Simulation summary

Q: What does DD-RSH-CAM give for a nitrogen-for-sulfur substitution in CuInSiS4 [I-4, no. 82]?
A: The acceptor ionization energy (0/−1) is 2.25 eV and the (0/−1) CTL below the CBM is 1.14 eV.

Task: estimate the r2SCAN+rVV10 result for W2SeS3 [Pm, no. 6].
Answer: calculated bandgap energy 1.12 eV

Task: estimate the r2SCAN+rVV10 with HSE06 band edges result for a fluorine-for-oxygen substitution in As2SO6 [P21212, no. 18] (Wyckoff 4c, x = 0.09, y = 0.24, z = 0.87, in the chemical potential limit that most favors the defect) (remark: further charges may be stable).
Answer: defect formation energy at mid-gap 1.58 eV

Task: estimate the r2SCAN+U result for the (110) surface of Mg4VO5 [I4/m] (ending in half a plane of VO over MgO, from the bulk band edges).
Answer: ionization potential 2.65 eV

Q: What does r2SCAN give for a dilute Cr solute in L12 FeNi3 [Pm-3m] (remark: it replaces Fe; with a chemical potential of -0.51 eV for the replaced atom)?
A: The solution energy E_sol (elemental solute reference) is 0.02 eV.

Q: What does r2SCAN give for Sr3P14 [P21/c, no. 14]?
A: The calculated bandgap energy is 2.10 eV.

Q: What does r2SCAN+rVV10 with HSE06 band edges give for an erbium-for-indium substitution in In7AlP8 [F-43m, no. 216] (Wyckoff site 24g, x = 0.0, y = 0.25, z = 0.25, growth conditions minimizing the defect's E_form)?
A: The E_form at the VBM (q = 0) is 1.68 eV.

Q: What does r2SCAN+rVV10 with HSE06 band edges give for a hydrogen interstitial in BaYAgSe3 [Cmcm, no. 63] (in the growth limit that most favours this defect)?
A: The defect formation energy at mid-gap is 1.87 eV.

Task: estimate the r2SCAN result for CuMnO3F(011) [Imma, no. 74] (2 O termination above Mn and, on the other side, F termination above O).
Answer: avg. surface energy γs 1.11 J/m² and mean direction-averaged surface stress (tensile positive) 1.7 N/m

Task: estimate the PBE0 result for a sulfur–tungsten defect pair (S_O–W_Hf) in monoclinic hafnium oxide [P21/c, no. 14] (remark: a level of S_O–W_Hf may be missing).
Answer: (+4/+2) CTL above the VBM 1.87 eV, (+2/+1) CTL above the VBM 3.14 eV, (+1/0) CTL above the VBM 3.62 eV and acceptor ionization energy (0/−1) 4.88 eV

Task: estimate the HSE06 result for Ga on In's site next to interstitial F in bixbyite In2O3 [Ia-3] (remark: Ga_In–F_i(+2) can rearrange into a lower defect; Ga_In–F_i(+1) can rearrange into a lower defect; Ga_In–F_i(+1) is lower with its parts further apart; Ga_In–F_i can rearrange into a lower defect).
Answer: (+2/+1) CTL above the VBM 0.23 eV and (+2/+1) CTL below the CBM 2.38 eV

Task: estimate the r2SCAN result for ZrFe5P3(100) [Pnma, no. 62] (Fe termination above P).
Answer: work function Φ 4.34 eV

Q: What does HSE06 give for a fluorine–fluorine defect pair (F_O–F_O) in alpha-alumina?
A: The total spin moment for q = +2 is 0 Bohr magnetons, the total spin moment for q = 0 is 0 Bohr magnetons and the total spin moment for q = -2 is 0 Bohr magnetons.

Task: estimate the r2SCAN result for the (10-11) surface of CaMg2Ag2Sn2 [R-3m] (ending in Sn over Mg and, on the other side, ending in Ag over Ag).
Answer: avg. surface energy γs 0.89 J/m² and mean direction-averaged surface stress (tensile positive) 0.7 N/m

Q: What does r2SCAN give for sulvanite Cu3VS4(110) [P-43m, no. 215] (half a layer of Cu termination above S)?
A: The surface energy σ is 0.75 J/m².

Q: What does r2SCAN with HSE06 band edges give for a fluorine-for-selenium substitution in Cu2MgSiSe4 [Pmn21, no. 31] (crystallographic site 4b, atomic coordinates (0.23, 0.84, 0.87))?
A: The (+1/−1) CTL above the VBM is 1.23 eV and the (+1/−1) CTL below the CBM is 0.88 eV.